{"formula": "Ag2MgSiO4", "sg": "I-4", "case": "at 6 GPa", "xc": "GGA-PBEsol", "theoretical E_g (direct) [eV]": 0.983}
{"formula": "K2NiF4-type Sr2SnO4", "sg": "No. 139", "case": "at 3 gigapascals", "xc": "GGA-PBEsol", "volume [Å³ per atom]": 14}
{"formula": "Pt2Co3", "sg": "P-3m1", "xc": "SevenNet-0 (machine-learned potential)", "formation energy [eV per atom]": 0.3}
{"formula": "tetragonal Pd2 Si3", "sg": "No. 116", "xc": "PET-OMat-S (machine-learned potential)", "formation energy [eV per atom]": -0.2}